First-principles data

[rev-vdW-DF2 on r²SCAN+rVV10 geometries] hydrogenated amorphous silicon carbide (SiC:H) with 42% H (modelled as Si40C44H60), reaction Si-C + H2S → Si-SH + H-C of one molecule with one Si-C bond, at one 1.86 Å bond picked as typical, with the attacked Si bonded to 1 H and 3 C, and the leaving C to 4 Si at angles of 95°, 104° and 109° to the bond (remark: not checked against measurements; the glass is a bond-switching model): pre-reactive complex energy relative to the separated reactants (free molecule and empty glass) = 0.54 eV
[rev-vdW-DF2] bare SnO₂(110) in the rutile structure, ordered monolayer of the thiol C11H25NS (R-SH → RS* + H*, R = 11-aminoundecyl, H* on a surface anion) (remark: not checked against measurements; sensitive to the slab's thickness; a small difference, which magnifies errors): ΔE_rxn per additional molecule for a coverage change from 2.33 to 3.11 nm⁻² (exothermic if negative) = -2.3 eV, ΔE_rxn per additional molecule for a coverage change from 3.11 to 4.66 nm⁻² (exothermic if negative) = -1.0 eV